Calculated properties

According to optB88-vdW, ZnSiSb2 (I-42d, no. 122) has a hole mass (harmonic mean over directions) of 0.097 m_e. At the HSE06 level, the (10-10) surface of RhZn2Al6 (P-62m, no. 189) (12.3 Å film) shows a work function of 4.52 eV. According to GGA-PBEsol, the (1 0 1) surface of BaMn2Ge2 (I4/mmm, no. 139) (3.8 Å film) has a work function of 4.31 eV. At the HSE06 level, Au substituting for Nb in Heusler NbRu2Al (1 in 8) shows a density of states within about 0.4 eV of the Fermi level of 0.215 states/eV per atom. According to r²SCAN, a neutral W-on-vanadium antisite defect in VW3 (Fm-3m, no. 225) (32-atom cell) has a mean outward shift of the defect site's first shell of neighbours of 0.016 Å and a largest shift of a host atom of 0.016 Å. According to PET-OMAD-S (machine-learned potential), a neutral Al vacancy defect in LaInAl (Pnma, no. 62) (24-atom cell, from the pure elements) has a formation energy of 0.73 eV. According to r²SCAN, ZrCoGa (P-62m, no. 189) has a volume of 15.3 Å³/atom. According to HSE06, SrCaSn2O6 (Pmn21, no. 31) has a lattice constant a of 7.978 Å, a lattice constant b of 5.710 Å and a lattice constant c of 5.612 Å. At the WC level, Cr2CoGaO6 (R3) shows a largest spin moment on one atom of 2.733 μB. According to GGA-PBEsol, the (0 0 1) surface of AmI2 (P21/c, no. 14) (11.4 Å film) has an ionization potential of 3.53 eV. At the HSE06 level, the (1 0 1) surface of WGe2 (I4/mmm, no. 139) (6.1 Å film) shows a theoretical band gap of 0.00 eV. According to HSE12s, a neutral Zr vacancy in Zr3Ti3GeSi2 (P31m) (27-atom cell) has a density of states within about 0.4 eV of the Fermi level of 0.593 states/eV per atom.